Computed values

r2SCAN+SOC predicts that the point defect Bi_Si (next to 4 Mo, 1 Si and 4 Ti) in Ti2Mo3Si4 (No. 14) (sublattice concentration 1/16) (remark: doubtful: it includes the strain energy of another functional's geometry) has a substitution energy of 3.51 eV.
GW (G0W0@r2SCAN) predicts that AgCuZnSiTe4 (No. 82) has a calculated width of the largest electronic gap close to E_F of 0.722 eV and a calculated energy gap between occupied and unoccupied states of 0.722 eV.
r2SCAN+D3(BJ) predicts that Ta2WMo2S10 (No. 8) has a D(E) averaged from about 0.4 eV below to about 0.4 eV above E_F of 0.316 states/eV per atom.
HSE06 hybrid DFT gives a neutral Au vacancy in LaAuS2 (Pmma) (32-atom cell) a calculated width of the largest electronic gap close to E_F of 0.946 eV and a calculated energy gap between occupied and unoccupied states of 0.000 eV.
DFT-LDA predicts that BeZn3Te2S2 (No. 35) has a K_0 of 71 GPa.
DFT (PBEsol) predicts that the point defect Y_Am in AmSb (No. 166) (sublattice concentration 1/14) has a substitution energy of -0.75 eV.
mBEEF gives Ta-site vanadium in a sheet of TaTe2 (sublattice concentration 1/12) (remark: doubtful: it includes the strain energy of another functional's geometry) a substitution energy of -0.96 eV.
vdW-DF2 predicts that the point defect Tl_Ga in SrIn6Ga2 (No. 123) (sublattice concentration 1/8) has a D(E) averaged from about 0.4 eV below to about 0.4 eV above E_F of 0.450 states/eV per atom.
BEEF-vdW gives Ga5NPAs3 (No. 44) a calculated energy gap between occupied and unoccupied states of 0.185 eV.
r2SCAN meta-GGA predicts that the point defect Sb_Pt in Sr3CuPtO6 (No. 15) (sublattice concentration 1/4) (remark: not the ground state) has a length of lattice vector a of 9.354 Å, a unit-cell parameter b of 9.765 Å, a lattice parameter c of 6.735 Å, a ⟨d_NN⟩ (dopant site, 6-fold coordination) of 1.995 Å and a volume change per atom of 1.026 %.
r2SCAN meta-GGA predicts that the point defect Ir_Yb^0 in C15 YbIr2 (cell size N_atoms = 24) has a D(E) averaged from about 0.4 eV below to about 0.4 eV above E_F of 0.924 states/eV per atom.
vdW-DF2 gives a sheet of Ge3As2P (No. 12) (1 layer thick) an ionisation energy of 5.73 eV.
HSE06 hybrid DFT predicts that the Sc2RuIr (110) surface (No. 225) (t_film = 4.5 Å) (remark: doubtful: it includes the strain energy of another functional's geometry) has a surface energy per unit area of 2.19 J/m².
DFT-LDA gives a sheet of SnS2 an ionisation energy of 6.88 eV.
DFT-LDA gives WSi5C6 (P2) a D(E) averaged from about 0.4 eV below to about 0.4 eV above E_F of 0.394 states/eV per atom.
HSE06 hybrid DFT gives SrCaO4 (C2) (remark: doubtful: the cell isn't fully relaxed) a calculated width of the largest electronic gap close to E_F of 5.196 eV and a calculated energy gap between occupied and unoccupied states of 5.196 eV.
DFT-LDA predicts that the point defect v_Se^0 (site 6 of 7) in ordered MoVSe3.5Te0.5 (No. 8) (cell size N_atoms = 24) has a D(E) averaged from about 0.4 eV below to about 0.4 eV above E_F of 0.339 states/eV per atom, a total spin moment m_s of the cell of 0.000 μB and a maximum local spin moment of 0.000 μB.
vdW-DF2 gives the YAlSi2 (10-11) surface (No. 164) (t_film = 10.1 Å) a D(E) averaged from about 0.2 eV below to about 0.2 eV above E_F of 0.478 states/eV per atom.
rMS-RPBEl gives the AuCu5 (100) surface (No. 65) (t_film = 3.7 Å) a D(E) averaged from about 0.2 eV below to about 0.2 eV above E_F of 0.310 states/eV per atom.
HSE12 predicts that the AuSbS2 (001) surface (No. 2) (t_film = 11.9 Å) has an ionisation energy of 6.32 eV.
r2SCAN meta-GGA gives the (010) surface of Zr5C4N (Immm) (4.6 Å film) a work function Φ of 2.63 eV.
DFT-LDA gives the ordered Sn0.2Ge0.8S0.4Se0.6 (11-20) surface (No. 160) (t_film = 5.9 Å) (remark: doubtful: it includes the strain energy of another functional's geometry) a surface energy per unit area of 0.52 J/m².
r2SCAN+rVV10 predicts that the Cu2FeAlO4 (10-10) surface (No. 164) (t_film = 9.8 Å) has a magnetic moment per atom of 0.62 Bohr magnetons per atom.
DFT (PBEsol) gives the MgIr8 (110) surface (No. 139) (t_film = 11.5 Å) a D(E) averaged from about 0.2 eV below to about 0.2 eV above E_F of 1.114 states/eV per atom.